DFT results

We ran r²SCAN+rVV10 on bis(ethylcyclopentadienyl)ruthenium adsorbed on Ru (10-10), bare (0.92 nm² cell) (remark: crowded by its periodic images; its electronic state is in doubt; r2SCAN+rVV10's magnetism here may be an artefact; the adsorbed molecule has a nearly broken bond) and found that its shortest distance from the molecule's Ru to the surface's Ru is 2.39 Å, its shortest distance from the molecule's C to the surface's Ru is 2.18 Å, its elongation of the molecule's most stretched Ru-C bond on adsorption is 82 % and its net Bader charge of the adsorbed molecule is -0.84 e. We ran rev-vdW-DF2//r²SCAN+rVV10 on bis(ethylcyclopentadienyl)ruthenium adsorbed on a full inhibitor layer of iodoethane (bound by EtI → C2H5* + I*; 1.7 per nm²) on clean TiN (100) facet (1.78 nm² cell) (remark: not checked against measurements) and found that its molecular adsorption energy (negative if bound) is -1.40 eV. When tris(cyclopentadienyl)lanthanum adsorbed on a full inhibitor layer of butanethiol (bound by BuSH + OH* → C4H9S* + H2O; 3.3 per nm²), less one molecule per cell, on amorphous HfO2 surface with an OH density of 6.7 nm⁻² (1.19 nm² cell) is calculated with r²SCAN+rVV10 (remark: not checked against measurements; one patch of a glass that a learned potential made), the molecular adsorption energy (negative if bound) is -1.46 eV. We ran transition-state theory on r²SCAN+rVV10 on the reaction HfCp(NMe2)3 → Hf(C5H5)(NMe2)2* + NMe2* (HfCp(NMe2)3 = (cyclopentadienyl)tris(dimethylamido)hafnium) at a full inhibitor layer of butanoic acid (bound by nPrCOOH → C4H7O2* + ½ H2; 6.1 per nm²), less one molecule per cell, on Cu (111), bare (1.48 nm² cell, gas at 10 Pa) (remark: not checked against measurements; a higher saddle may lie on the way; a surface atom is drawn up, over an unknown barrier; an unconfirmed saddle; the product can fall back, so it assumes a further step that takes 1 s; with estimated vibrations) and found that its log10 of the net rate per site in s⁻¹, ignoring competing reactions (150 °C) is -50.9, its log10 of the net rate per site in s⁻¹, ignoring competing reactions (250 °C) is -44.5 and its log10 of the net rate per site in s⁻¹, ignoring competing reactions (350 °C) is -40.1. When the reaction Ru(tmm)(CO)3 → Ru(tmm)(CO)2* + CO (Ru(tmm)(CO)3 = tricarbonyl(trimethylenemethane)ruthenium) at a full inhibitor layer of (dimethylamino)trimethylsilane (bound by SiMe3(NMe2) → SiMe3(NMe2)*; 0.9 per nm²) on amorphous Al2O3 with a surface F density of 7.2 nm⁻² (1.11 nm² cell, gas at 10 Pa) is calculated with transition-state theory on r²SCAN+rVV10 (remark: not checked against measurements; one patch of a glass that a learned potential made; the slab has a lower form; with estimated vibrations), the Arrhenius activation energy of the reaction from the adsorbed state (250 °C) is 1.82 eV, the log10 of the prefactor of the reaction from the adsorbed state in s⁻¹ (250 °C) is 13.9, the log10 of the rate constant of the reaction from the adsorbed state in s⁻¹ (250 °C) is -3.7, the log10 of the reverse rate constant in s⁻¹ (250 °C) is 12.9 and the log10 of the reaction probability per collision (250 °C) is -13.6. When the reaction [C6H6N]* + HfCpCl3 → Cl* + [C6H6N]Hf(C5H5)Cl2* (HfCpCl3 = trichloro(cyclopentadienyl)hafnium) at a full inhibitor layer of aniline (bound by aniline → C6H6N* + ½ H2; 2.7 per nm²) on bare W(110) (1.48 nm² cell, gas at 10 Pa) is calculated with transition-state theory on r²SCAN+rVV10 (remark: not checked against measurements; an unconfirmed saddle; with estimated vibrations), the log10 of the prefactor of the reaction from the adsorbed state in s⁻¹ (250 °C) is 12.2 and the log10 of the rate constant of the reaction from the adsorbed state in s⁻¹ (250 °C) is 10.1. We ran optB88-vdW//r²SCAN+rVV10 on the reaction [C6H5O3P]H* + MoO2Cl2 → [C6H5O3P]MoO2Cl* + HCl at a full inhibitor layer of phenylphosphonic acid (bound by PhPO3H2 + OH* → PC6H6O3* + H2O; 3.4 per nm²), less one molecule per cell, on amorphous SiO2 with 4.1 OH per nm² (1.45 nm² cell) (remark: not checked against measurements; a chelated product may be lower; one patch of a glass that a learned potential made; the slab has a lower form) and found that its reaction energy (from the separated reactants to the adsorbed products) is -0.69 eV and its reaction energy (from the separated reactants to the separated products) is -0.28 eV. When the reaction N-[C6H12BO2]* + Hf(NMe2)4 → N-Hf(NMe2)3* + [C6H12BO2]NMe2 (Hf(NMe2)4 = tetrakis(dimethylamido)hafnium) at a full inhibitor layer of pinacolborane (bound by HBpin + H* → BC6H12O2* + H2; 1.7 per nm²) on amorphous Si3N4 with 4.3 NH2 and 4.3 NH per nm² (1.16 nm² cell, gas at 10 Pa) is calculated with transition-state theory on r²SCAN+rVV10 (remark: not checked against measurements; its edge-sharing tetrahedra may be unusually reactive; one patch of a glass that a learned potential made; the slab has a lower form; with estimated vibrations), the log10 of the prefactor of the reaction from the adsorbed state in s⁻¹ (250 °C) is 7.0 and the log10 of the rate constant of the reaction from the adsorbed state in s⁻¹ (250 °C) is -12.9. We ran optB88-vdW//r²SCAN+rVV10 on the reaction MoF6 → MoF4* + F* + F* at a full inhibitor layer of butanal (bound by butanal → C4H7O* + ½ H2; 5.9 per nm²), less one molecule per cell, on bare Mo(110) (1.54 nm² cell) (remark: not checked against measurements; the inhibitors move aside, over an unknown barrier) and found that its reaction energy (from the separated reactants to the adsorbed products) is -2.73 eV. We ran transition-state theory on optB88-vdW//r²SCAN+rVV10 on the reaction [C2H3O2]* + MoO2Cl2 → Cl* + [C2H3O2]MoO2Cl* at a full inhibitor layer of acetic acid (bound by AcOH → C2H3O2* + ½ H2; 5.2 per nm²) on distorted cubic TaN(100), bare (1.54 nm² cell, gas at 10 Pa) (remark: not checked against measurements; an unconfirmed saddle; in the adsorbed product the ligand only bridges to the surface; its electronic state is in doubt; the ideal slab's distortion is peculiar to this cell; with estimated vibrations) and found that its log10 of the reverse rate constant in s⁻¹ (400 °C) is 7.7.